wurtzite aluminum nitride (P63mc, no. 186), complex formed by a scandium dopant on an aluminum site and an oxygen dopant on a nitrogen site, charge 0, spin 1/2, about C1 symmetry, nucleus: Al with 4 N at 1.87 to 1.90 Å, 5.28 Å from the atom with the most spin
functional: HSE06
remark: the isotropic part lacks core polarization
smallest-magnitude principal component of A(²⁷Al): 27.9 MHz
aluminum-27 A-tensor principal value ranked second by magnitude: 28.2 MHz
aluminum-27 A-tensor principal value with the largest magnitude: 32.4 MHz

alpha-Al2O3 (R-3c), La on Al's site next to Y on Al's site, charge +1, spin 1/2, about C1 symmetry, nucleus: Al with 6 O at 1.79 to 2.01 Å, 1.97 Å from the atom with the most spin
functional: HSE06
remark: the isotropic part lacks core polarization
smallest-magnitude principal component of A(²⁷Al): -13.4 MHz
aluminum-27 A-tensor principal value ranked second by magnitude: -14.6 MHz
aluminum-27 A-tensor principal value with the largest magnitude: -15.5 MHz